Computed values

Crystal; Symmetry; Case; Method; Remark; Result; lab value
Hf₂Fe₃Sn; P6₃/mmc; neutral Sn monovacancy (V_Sn), relative to the pure elements, supercell of 36 atoms; GGA-PBEsol; -; formation energy 3.37 eV; -
CaRh₂Si₂; I4/mmm; (100) facet, t_film = 8.1 Å; GGA-PBEsol; -; work function 4.23 eV; -
HfZrTi2Ge2; Fmm2; -; SG4; -; density of states within about 0.4 eV of the Fermi level 0.925 states/eV per atom; -
MgAg₆Al; P4/mmm; Cd atom occupying an Al lattice site (Cd_Al), substitution level 1/4; r²SCAN+rVV10; -; substitution energy -0.06 eV; -
Ta₃V₃Rh₂; R32; (101̄0) facet, t_film = 4.0 Å; r²SCAN; -; "mean distance to the nearest neighbour 2.452 Å; distance between the film's outermost nuclei 2.826 Å; shortest distance between two atoms 2.310 Å"; -
AlSCl; -; neutral S vacancy in a sheet, 36-atom cell; DFT-LDA; doubtful; ionization energy 7.53 eV; -
RuNi₃Al₄; P4/mmm; Cu atom occupying a Ni lattice site (Cu_Ni) (next to 8 Al and 6 Ni), substitution level 1/12; r²SCAN; -; "lattice constant a 2.934 Å; lattice constant c 11.39 Å; mean distance from the doped site to its 14 nearest neighbours 2.684 Å; change in volume per atom 0.506 %"; -
LaRhGe₂; Cmcm; neutral Rh monovacancy (V_Rh), relative to the pure elements, supercell of 32 atoms; GGA-PBEsol; -; formation energy 1.92 eV; -
TiNb₂Ge₂; P4/mbm; (100) facet, t_film = 10.1 Å; GGA-PBEsol; -; work function 4.15 eV; -
Sn₄SeTe₃; P2/c; (110) facet, t_film = 11.1 Å; HSE; -; electron affinity 3.57 eV; -
CaCuSn; P6̄2m; (101̄0) facet, t_film = 19.1 Å; vdW-DF3-opt2; doubtful: it includes the strain energy of another functional's geometry; surface energy 1.02 J/m2; -
Bi5Sb7; -; (010) film, about 13 Å thick ({11-20} on the underlying hexagonal axes); r²SCAN; -; ionization energy 4.45 eV; -
Au₂Ag₃; Fdd2; -; DFT-LDA; doubtful: it includes the strain energy of another functional's geometry; formation energy 0.02 eV/atom; -
Co3Ag2Cu2; I4mm; (100) surface, 5.3 Å film; GGA-PBEsol; -; "mean distance to the nearest neighbour 2.404 Å; distance between the film's outermost nuclei 4.505 Å; shortest distance between two atoms 2.161 Å"; -
Zr₂Ni₄GaSb; P3̄m1; (101̄0) facet, t_film = 3.6 Å; GGA-PBEsol; -; work function 3.73 eV; -
SrCuBi; P6̄m2; Te atom occupying a Bi lattice site (Te_Bi), substitution level 1/8; GGA-PBEsol; -; substitution energy -0.87 eV; -
Al₄NP₃; R3m; -; MACE-MPA-0+D3(BJ) (machine-learned potential); -; formation energy -0.61 eV/atom; -
Al₇P₄Sb₃; R3; neutral Al monovacancy (V_Al) (site 1 of 3), relative to the pure elements, supercell of 42 atoms; DFT-LDA; doubtful: it includes the strain energy of another functional's geometry; formation energy 4.54 eV; -
UTl3; Pm-3m; -; HSE; -; "density of states within about 0.4 eV of the Fermi level 0.416 states/eV per atom; largest spin moment on one atom 2.804 μB"; ordered moment 1.6 μB (AuCu3 type, for U, 4.2 K, neutron diffraction)
Hf2PtS3Se3; -; P substituting for Se (site 1 of 3) in a sheet, 1 in 9; MACE-MPA-0+D3(BJ) (machine-learned potential); -; substitution energy 1.23 eV; -
InGa₄AlP₆; C2; -; DFT-LDA; -; "calculated widest gap near the Fermi level 1.331 eV; calculated gap between filled and empty levels 1.331 eV"; -
HfIr₆Si₄; P6̄m2; neutral Hf on the Ir site (Hf_Ir) (11-fold site), periodic cell with 33 atoms; HSE; -; density of states within about 0.4 eV of the Fermi level 0.246 states/eV per atom; -
CoNi2Ga3; P4/mmm; Fe substituting for Co, 1 in 4; r²SCAN; -; substitution energy 0.57 eV; -
NaBa₃SbO₆; R3̄c; neutral Na on the Ba site (Na_Ba), relative to the pure elements, supercell of 44 atoms; GGA-PBEsol; -; formation energy 4.48 eV; -